## Al3 As5 Ga1 In1 in R3m, (0001) in-plane biaxial strain of -0.75%
PBE results
out-of-plane strain normal to (0001): 0.369 %

## Ba1 Fe1 H6 Zn1 in F-43m
PBEsol results
remark: doubtful
harmonic mean of the directional hole effective masses: 6.023 m_e

## As3 Re1 Ta1 in Cm, (100) in-plane biaxial strain of +2%
PBE results
calculated energy gap: 0.00 eV

## Al2 Nb1 in Fddd
PBEsol results
crystallographic density D$_x$: 4.836 g/cm³
⟨d$_{NN}$⟩: 2.732 Å
unit cell dimension a: 5.505 Å
cell length b: 9.280 Å
cell parameter along the c axis: 15.80 Å
⟨d⟩ from the Al site to its 13 NNs: 3.006 Å

## In8 S1 Se6 Te1 in Cm, (100) in-plane biaxial strain of +1.6%
r2SCAN+D3(BJ) results
unit cell dimension a: 34.30 Å
cell length b: 4.106 Å
cell parameter along the c axis: 7.100 Å
crystallographic density D$_x$: 5.267 g/cm³
⟨d$_{NN}$⟩: 2.651 Å
shortest In–neighbor distance in the first coordination shell: 2.565 Å

## Pb2TiZrO6 in P4/mmm
mBJ results
calculated energy gap: 2.41 eV

## Co4PtNi2Al in R-3m
EAM (force field) results
K$_0$: 185 GPa

## zinc-blende BP in F-43m
PBE results
remark: doubtful: it includes the strain energy of another functional's geometry
total energy per atom referenced to the wurtzite (B4) structure: -11.10 meV atom⁻¹